DFT results

Task: estimate the DFT (r2SCAN) result for fcc Cu Σ9 (221)[1$\bar{1}$0] symmetrical tilt grain boundary with Ge impurity (1 solute atom per 0.77 nm²) (remark: only its sign was checked against measurements).
Answer: Rice-Wang change in the work of separation per solute atom (negative if embrittling) (solute at its most stable site on either fracture surface) -0.65 eV and change in the work of separation per area (solute at its most stable site on either fracture surface) -0.14 J/m²